Simulation summary

## Σ11 (113)[1-10] symmetric tilt grain boundary in CsCl-type IrAl
r²SCAN + Landauer transport results
remark: this method missed its lab check on pure metals' clean boundaries; may not be converged
specific resistance: 9.09 fΩ m²
average electron reflection coefficient: 74.0 %
Landauer conductance per unit area: 0.08137 ×10¹⁵ S/m²